DFT results

Within PBEsol, orthorhombic yttrium lutetium aluminum oxide (Y3Lu3Al2O2) [Fmmm, orthorhombic] is found to have a bulk modulus B0 of 93 GPa. Within r2SCAN, ZnAl2SeTe3 [P1] (-2.25% uniaxial strain along [001], other dimensions held) is found to have a calculated minimum direct band gap of 2.166 eV. Within r2SCAN+D3(BJ), monoclinic indium gallium sulfide (InGaS2) [P21/m, monoclinic] (+2.4% biaxial strain parallel to (010), zero out-of-plane strain) is found to have a calculated band gap Eg of 1.33 eV. Within r2SCAN, MnSi2 [P4/mmm] is found to have a min. optical phonon freq. at Γ (imag. as negative) of 196.2 cm^-1.